Computed values

| formula | symmetry | system | functional | remark | result | expt. |
|---|---|---|---|---|---|---|
| AlRhZrBa | F-43m | - | r2SCAN meta-GGA | - | formation energy 0.1 eV/atom | - |
| Cd2PbTe3 | Pmn21 | - | HSE12s | - | theoretical band gap 1.8 eV | - |
| L12 Ir3Sc | - | - | TM | - | density of states within about 0.2 eV of the Fermi level 1.028 states/eV per atom; mean Fermi velocity 3.980 10⁵ m/s | - |
| AuZr3 | P4/mmm | - | HSE06 hybrid DFT | - | density of states within about 0.2 eV of the Fermi level 0.540 states/eV per atom; mean Fermi velocity 3.726 10⁵ m/s | - |
| ordered Rb0.75K0.25I | Cmmm | - | DFT-LDA | doubtful: it includes the strain energy of another functional's geometry | formation energy -1.8 eV/atom | - |
| ZnPt2Rh | Cmmm | -4.5% biaxial strain in the (001) plane, other dimensions held | r2SCAN+SOC | - | density of states within about 0.2 eV of the Fermi level 0.683 states/eV per atom; mean Fermi velocity 5.205 10⁵ m/s; energy relative to the unstrained cell 116.9 meV/atom; mean in-plane stress, positive in tension -32.63 GPa | - |
| chalcopyrite AlAgS2 | - | - | TASK | - | theoretical smallest direct gap 3.590 eV | band gap = 3.13 eV (chalcopyrite) |
| GaCsF4 | P4/mmm | - | PET-MAD-S 1.6 (machine-learned potential) | - | formation energy -3.0 eV/atom | - |
| CdAg5Sr | I-4m2 | - | AM05 | - | density of states within about 0.2 eV of the Fermi level 0.412 states/eV per atom | - |
| ThMgN2 | Pmmn | - | revTPSS | - | hole mass (harmonic mean over directions) 1.187 m_e | - |
| Ca4ClF7 | Pm | - | BLYP+D3 | - | theoretical band gap 6.0 eV | - |
| CSi2 | I41/amd | - | GGA-PBEsol | - | formation energy 0.2 eV/atom | - |